PET-OMat-S (machine-learned potential) gives a neutral Co vacancy (8-fold site) in Fe5Co2Ni in Pm (32-atom cell, from the pure elements) a ΔEf of 1.80 eV.

DFT-LDA gives a neutral arsenic-on-gallium antisite defect (As(Ga)) in CuAu-ordered Ga2AsSb (relative to the pure elements, supercell of 32 atoms) (remark: doubtful: it includes the strain energy of another functional's geometry) a ΔEf of 1.48 eV.

PBEsol+D3(BJ) predicts that a neutral P-on-Ga antisite (site 1 of 5) in Ga5AlNP5 in Pm (24-atom cell, from the pure elements) (remark: doubtful: it includes the strain energy of another functional's geometry) has a ΔEf of 2.34 eV.

DFT (r2SCAN) gives a neutral C vacancy (site 3 of 6) in Al4Hf2ZrC6 in R3m (52-atom cell, from the pure elements) a ΔEf of 1.23 eV.

SevenNet-0 (machine-learned potential) gives a neutral sulfur-site vacancy (V(S)) (next to 1 In and 2 Sc) in a sheet of ScInS3 (relative to the pure elements, supercell of 20 atoms) a ΔEf of 1.81 eV.

r2SCAN+rVV10+SOC gives a neutral C-on-Si antisite (site 3 of 3) in ZrSi2C3 in Pmm2 (24-atom cell, from the pure elements) a ΔEf of 5.26 eV.

MS-B86bl predicts that a neutral cadmium-on-mercury antisite defect (Cd(Hg)) in Cd3Hg2Te5 in Cm, #8 (relative to the pure elements, supercell of 30 atoms) (remark: doubtful: it includes the strain energy of another functional's geometry) has a ΔEf of -0.47 eV.

DFT (PBEsol) gives a neutral oxygen-site vacancy (V(O)) (site 1 of 2) in SrYO in P-1, #2 (relative to the pure elements, supercell of 36 atoms) a ΔEf of 6.33 eV.